First-principles data

ordered Hf₀.₂₅Zr₀.₇₅O₂ (I4̄2m)
functional: PBE
lattice parameter a: 5.115 Å
c: 10.54 Å